A nearest-neighbor O(N)–P(Si) pair in β-silicon nitride (P6_3/m) (charge +1, spin 1/2, on the N site with 3 Si at a mean 1.73 Å, about Cs symmetry, nucleus: O with 2 Si at 1.65 Å, part of the defect, 3.04 Å from the atom with the most spin) was studied in DD-PBE0 on HSE06 geometries (remark: this charge is never the stable one), where its isotropic part of the ¹⁷O hyperfine tensor equals 0.56 MHz, its ¹⁷O anisotropic HFCC A_aniso (A∥ = A_iso + 2A_aniso) equals -0.13 MHz, its e²qQ/h for ¹⁷O equals -5.52 MHz and its net unpaired spin inside the atomic Voronoi polyhedron equals -0.001 electrons.
Within r2SCAN with HSE06 band edges, F(O) in hafnia (HfO2) (Pca2_1) (lattice site of multiplicity 4 and Wyckoff letter a, bonded to 3 Hf and 1 O, bond lengths averaging 2.21 Å) (remark: this method missed its lab check) is found to have a q_max (stable charge states) of 1 e and a minimum stable charge q_min of -1 e.
Within ωB97M-V/C-PCM//B3LYP-D4, scission of the Si–N bond in a corner SiF-NH moiety of the Si4(NH)6 cage, a molecular model of silicon nitride with H substituents at the remaining corners, by aqueous OH⁻ (explicit solvation by 3 further H2O, 1 mol dm⁻³ etchant, by an associative mechanism) (remark: this method missed its lab check) is found to have a product-complex free energy at 25 °C, referenced to the free reactants of -114.3 kJ/mol.
a Cp overlayer on the (211) face of iridium (cell cross-section 1.82 nm^2) was studied in optB88-vdW//rev-vdW-DF2 (remark: not checked against measurements), where its ΔEf per adsorbate at 0.5 nm^-2 vs. CH4(g) and H2(g), mean equals 3.27 eV, its ΔEf per adsorbate at 1.1 nm^-2 vs. CH4(g) and H2(g), mean equals 3.30 eV, its ΔEf per adsorbate at 1.6 nm^-2 vs. CH4(g) and H2(g), mean equals 3.44 eV, its ΔEf per adsorbate at 2.2 nm^-2 vs. CH4(g) and H2(g), mean equals 3.52 eV, its ΔEf per adsorbate at 2.7 nm^-2 vs. CH4(g) and H2(g), mean equals 3.82 eV and its ΔEf per adsorbate at 3.3 nm^-2 vs. CH4(g) and H2(g), mean equals 4.15 eV.
a polar orthorhombic Hf0.5Zr0.5O2(001) thin film (space group Pca2_1) with silicon-terminated CoSi2(001) top and bottom electrodes shorted together (8-cation-layer single-domain film, chemically ordered alloy, fluorite-type CoSi2 electrodes strained to match it, atomically abrupt interfaces, cubic fluorite as the polarization reference) was studied in PBEsol in Quantum ESPRESSO on r2SCAN+rVV10 geometries (remark: not checked against measurements; the electrode is strained by up to 5.1%), where its out-of-plane electric field E_film (negative if opposed to the polarization P) equals -0.4 MV/cm.
Within r2SCAN+rVV10 with HSE06 band edges, S on Te's site in trigonal Te (P3121) (remark: this method missed its lab check) is found to have an only stable charge state of 0.00 e.
The reaction C5H13O3Si* + H2O → C5H14O3Si + OH* at a full inhibitor layer of trimethoxy(propyl)silane (bound by Si(nPr)(OMe)3 + H* → SiC5H13O2* + CH4O; 2.0 per nm²) on a-TiO2 slab with 4.1 surface OH per nm² (1.46 nm² surface unit cell, gas-phase pressure of 10 Pa) was studied in transition-state theory on optB88-vdW//r2SCAN+rVV10 (remark: r2SCAN+rVV10 missed its lab check on layers' densities and losses; one patch of a glass that a learned potential made; the loss may only thin the layer; the reference surface relaxed to a lower form; with estimated vibrations), where its log10 of the net turnover frequency in s⁻¹ at 150 °C, neglecting competing reactions equals -10.0, its log10 of the net turnover frequency in s⁻¹ at 250 °C, neglecting competing reactions equals -6.6, its log10 of the net turnover frequency in s⁻¹ at 350 °C, neglecting competing reactions equals -4.4 and its log10 of the net turnover frequency in s⁻¹ at 450 °C, neglecting competing reactions equals -2.8.
Within r2SCAN+rVV10//rev-vdW-DF2, the CHCCHCHCHC* fragmentation step giving CHCCH* + CHCHC* on an Rh(211) slab (remark: the same calculation in rev-vdW-DF2 missed its lab check; the slab's lower magnetic state isn't used) is found to have an activation energy (Ea) relative to the adsorbed reactant state of 1.34 eV.
the dissociation of adsorbed Ta(NH)F to adsorbed TaF and NH on N-terminated ε-TaN(10-11) was studied in harmonic transition-state theory on rev-vdW-DF2 (remark: this method missed its lab check on barriers; the saddle has no imaginary mode on a rigid slab), where its log10 of the forward rate coefficient in s⁻¹ at 200 °C equals 4.9, its log10 of the forward rate coefficient in s⁻¹ at 300 °C equals 6.2, its log10 of the forward rate coefficient in s⁻¹ at 400 °C equals 7.2 and its log10 of the reverse rate constant in s⁻¹ at 300 °C, per site at unit coverages equals 7.9.
Within r2SCAN-D4//PBE0-D3(BJ), the gas-phase reaction [Be(OEt)2]2 → 2 Be(OEt)2 (remark: not checked against measurements) is found to have a heat of dissociation at 298 K of 238.7 kJ/mol.
Within r2SCAN + SOC, intermetallic Li2MgTl (Fm-3m) (r2SCAN-relaxed structure) is found to have an average Fermi velocity of 9.94 ×10⁵ m/s.
Within HISS, O-vacancy defect near the interface of an amorphous HfO2 film on amorphous SiO2 (a-HfO2 side, 0.3 Å from interface 1, local coordination 1 Hf + 1 Si, Fermi level at the valence band maximum of a-HfO2, O2 molecule reference) (remark: one site in one model; a lower structure may be missing; not checked against measurements) is found to have an E^f (q = +2) of -1.64 eV.
Al(Ti) in tetragonal STO (I4/mcm) (charge +1, spin 1, about C1 symmetry, nucleus: O with 2 Ti at 1.90 to 2.04 Å and 2 Sr at 2.67 to 2.72 Å, 2.72 Å from the atom with the most spin, mean of 2 alike) was studied in r2SCAN on HSE06 geometries (remark: some of the distortion may be the host's own; in a test radical the isotropic part was over 25% off the all-electron value), where its isotropic part of the ¹⁷O hyperfine tensor equals -5.12 MHz and its ¹⁷O anisotropic HFCC A_aniso (A∥ = A_iso + 2A_aniso) equals -5.40 MHz.
vacancy-compensated Y-doped Pca2₁ Hf0.5Zr0.5O2, Y on 6.25% of cation sites and vacancies on 1.56% of O sites (film orientation (111), biaxial strain 0%, one Hf15Zr15Y2O63 SQS, switching path: uniform, polar ↔ spacer layer swap) was studied in PBEsol (remark: not checked against measurements), where its ferroelectric switching energy barrier equals 45.7 meV per formula unit, its total energy change on polarization reversal with the dopant configuration frozen equals 16.7 meV per formula unit and its spontaneous polarisation along c, taken as half the switched charge equals 49.1 μC cm⁻².
vacancy-compensated Ca-doped Pca2₁ HfO2, Ca on 3.12% of cation sites and vacancies on 1.56% of O sites (cell relaxed to zero stress, single Hf31CaO63 SQS, all units switched together via the tetragonal structure) was studied in r2SCAN+rVV10, where its V‡ per cation site equals 33.29 Å^3 and its theoretical E_gap (at the transition state) equals 4.59 eV.
Within ωB97M-V//ωB97X-D3(BJ), gaseous MoCp(OH)2 (name: (cyclopentadienyl)dihydroxomolybdenum) (remark: not checked against measurements; a ground state's spin is unsure) is found to have an IE_v of 6.50 eV, an adiabatic ionization energy of 6.23 eV, an electron affinity at the fixed neutral geometry of 0.05 eV and an EA_adiab of 0.78 eV.
Within r2SCAN+rVV10, the reaction Al-O + NH3 → Al-NH2 + H-O of one molecule with one Al-O bond in HfAl2O5 in non-crystalline form (molecule adsorbed but not yet reacted at one 1.82 Å bond chosen as representative, with 5 O around the target Al and 3 Al around the leaving O, at 98° and 132° to the bond) (remark: a learned potential made the glass; other bonds change too) is found to have an Al···O separation of the attacked centre and the leaving atom of 1.83 Å, a separation between the Al under attack and the incoming molecule's N of 2.61 Å, a separation between the incoming molecule's N and the transferred H of 1.02 Å and an O(leaving)–H(transferred) distance of 3.03 Å.
the reaction Ti(NH2)Cl3* → Ti(NH)Cl3* + H* on N/Ti-terminated TiN(100) was studied in harmonic transition-state theory on rev-vdW-DF2 (remark: this method missed its lab check on barriers), where its log10 of the forward rate coefficient in s⁻¹ at 200 °C equals -0.3, its log10 of the forward rate coefficient in s⁻¹ at 300 °C equals 2.0, its log10 of the forward rate coefficient in s⁻¹ at 400 °C equals 3.6 and its log10 of the reverse rate constant in s⁻¹ at 300 °C, per site at unit coverages equals 7.9.
Within transition-state theory on r2SCAN+rVV10, the reaction O-H* + WF6 → O-WF5* + HF on a-SiO2 slab with 4.1 surface OH per nm² (1.45 nm² surface unit cell, gas-phase pressure of 10 Pa) (remark: this method missed its lab check on sticking probabilities; one patch of a glass that a learned potential made; the slab has a lower form) is found to have an Arrhenius activation energy for reaction from the adsorbed state (250 °C) of 0.43 eV, a log₁₀ of the Arrhenius prefactor for the surface reaction starting from the adsorbed state, in s⁻¹, at 250 °C of 10.6, a log10(k/s⁻¹) from the adsorbed state at 250 °C of 6.4, a log10 of the back-reaction rate constant in s⁻¹ at 250 °C of 12.0 and a log10 of the fraction of impinging molecules that react at 250 °C of -4.8.
the reaction Ru(Me-amd)2(CO)2(g) + 4 NH3(g) → Ru(s) + 8 HCN(g) + 2 CO(g) + 11 H2(g) (Me-amd: N,N'-dimethylacetamidinate) was studied in CCSD(T) with measured sublimation enthalpies, where its enthalpy of reaction at 298 K equals 13.21 eV.
A Ga atom (bonded to 6 O; to 5 O without the defect; 3.42 Å from the defect) at interstitial H (charge -1; as a hydroxyl; nearest metals Ga at 2.3 Å, In at 2.4 Å, Ga at 2.4 Å, Ga at 2.6 Å and In at 3.0 Å) in am-InGaZnO4 was studied in r2SCAN (remark: not checked against measurements; a learned potential made the glass; metals trap two of the electrons, and in HSE06 such forms are almost never as stable as charge +1; includes a lasting rearrangement of the glass; without the cell's charged background, about 0.2 eV higher per unit of positive charge; with the core hole its sign may differ), where its initial-state ΔBE(Ga 1s) vs. the Ga mean in the defect-free film equals 0.09 eV and its initial-state Ga 1s core-level binding energy shift relative to the same atom in the defect-free structure equals -0.23 eV.
Within PBE0-D3(BJ), the gas-phase reaction Zr(NEt2)4 + H2S → Zr(NEt2)3(SH) + HNEt2 is found to have a size of the imaginary frequency along the reaction coordinate at the transition state of 391 1/cm, a length of the S-H bond being cleaved at the first-order saddle point of 1.496 Å, a length of the Zr-N bond being cleaved at the first-order saddle point of 2.170 Å, a r‡(N···H), forming of 1.554 Å and a r‡(Zr···S), forming of 3.276 Å.
Within B2GP-PLYP-D3(BJ)//ωB97X-D3(BJ), the gas-phase electron–HfCl2(OH)2 collision process yielding the HfCl(OH)2⁺ fragment ion, a neutral Cl atom and 2 free electrons (remark: not checked against measurements) is found to have a reaction threshold energy from thermochemistry at 0 K of 12.22 eV.
Within RPBE//r2SCAN+rVV10, the reaction Ga(Me2amd)3* + 3 H* (on O) → Ga vacancy holding 3 H + Ga(Me2amd)3(g) (Me2amd = N,N'-dimethylacetamidinate) at a top Ga atom (originally bonded to 3 O) on bare β-Ga2O3(010) (1.37 nm² cell) (remark: not checked against measurements; a state may be metastable; crowded by its periodic images; the surface is metastable, as it has a lower form) is found to have an energy to desorb the etch product of 0.78 eV.
Li-site Ta at the (11-20) 180° domain boundary in R3c LiNbO3 (Y-type wall, q = +4, defect at (0.25, 0.25, 0.25) in the rhombohedral cell of the paraelectric parent, 82 Å² of wall per defect) was studied in HSE06 on r2SCAN+rVV10 geometries (remark: not checked against measurements; a well on the path isn't counted; uncorrected for its images' field, which can attract the wall), where its barrier to the wall stepping through the defect in the more favourable direction equals 1.398 eV, its domain-wall step barrier through the defect, harder direction equals 1.401 eV, its overall activation energy for the domain wall to cross the defect, easier direction equals 1.444 eV and its overall energy barrier for the domain wall to pass the defect, harder direction equals 1.518 eV.
the asymmetric 43.2° grain boundary (5 -8 4)/(-10 -2 1) (Σ35) in CsCl-type RhAl was studied in r2SCAN (remark: not checked against measurements), where its EGB equals 1.73 J m⁻².
Within r2SCAN+rVV10, initially bare monoclinic ZrO2(-111), after replacing 3.0 O per nm² by 2 F each (1.33 nm² cell) (remark: from a provisional projection) is found to have a mean F-Zr ICOHP for added fluorine bonded to 2 Zr of -3.33 eV and a mean ICOBI per F–Zr bond, added F with 2 Zr neighbors of 0.37.
Within LAK ΔSCF on r2SCAN geometries, a Ga atom (neighbours O at 1.82, 1.85 and 1.88 Å; H at 1.69 Å; nearest metal In at 2.98 Å; 1.69 Å from the defect) at an O vacancy holding one H (charge -1; as H on metal; the missing O was bonded to 1 In and 2 Ga; nearest metals Ga at 1.8 Å, In at 2.1 Å, Ga at 2.7 Å, In at 3.2 Å and Zn at 3.3 Å) in a-InGaZnO (In:Ga:Zn = 2:1:1) (remark: not checked against measurements; a learned potential made the glass; it may ionize in a larger cell; metals trap two of the electrons, and in HSE06 such forms are almost never as stable as charge +1; includes a lasting rearrangement of the glass; without the cell's charged background, about 0.2 eV higher per unit of positive charge) is found to have a XPS chemical shift ΔEb of the Ga 2p level relative to its mean in the defect-free film of 0.28 eV.
Within ωB97M-V/SMD//B3LYP-D4 with 12 explicit outer waters, [Al(NCS)(H2O)5]²⁺ dissolved in water (octahedral, singlet, ligand bound by 1 N; ligand, in any protonation state: thiocyanate) is found to have a total charge on the outer waters from IAO population analysis of 0.82 e.
Within LAK on r2SCAN geometries, an O atom (bonded to 1 Ga and 2 Zn; 2.44 Å from the defect) at interstitial H (charge -1; as H on metal; nearest metals Ga at 1.5 Å, Zn at 2.5 Å, In at 2.5 Å, Ga at 3.0 Å and Zn at 3.4 Å) in amorphous In-Ga-Zn oxide (In:Ga:Zn = 1:3:2) (remark: such values missed their lab check; a learned potential made the glass; usually not the lowest form at this charge) is found to have a C_Q (e²qQ/h) of ¹⁷O of 6.43 MHz.
CHCHCHC/NbSi2(10-12) (Si-terminated) was studied in rev-vdW-DF2, where its nearest-neighbour C_ads–Si_surf distance equals 1.84 Å, its nearest-neighbour C_ads–Nb_surf distance equals 2.33 Å, its largest C-C bond length inside the adsorbate equals 1.47 Å and its carbon–hydrogen bond length in the adsorbate equals 1.10 Å.
Within RPBE, the Al/Ru/Al trilayer of fcc Al(111) and hcp Ru(0001), the Ru being 4 atomic planes thick (bottom layer first, strain ≤ 3%, close-packed directions parallel, both leads aligned) (remark: the same calculation in r2SCAN missed its lab check; an idealized interface) is found to have a Wad of the Ru/upper Al interface of 4.12 J m⁻².